Simulation summary

compound; functional; reactant P-S distance to the leaving group [Å]; total Wiberg-Mayer bond order to the leaving ligand; relaxed stretching force constant of the bond being broken [N/m]; q_Bader(LG), reactant (LG = leaving group) [e]; ΔE_elec for dissociation into unrelaxed fragments [kJ/mol]
gas-phase reaction PH2(SMe) → PH2 + SMe; PBE0-D3(BJ); 2.095; 1.04; 235; -0.36; 283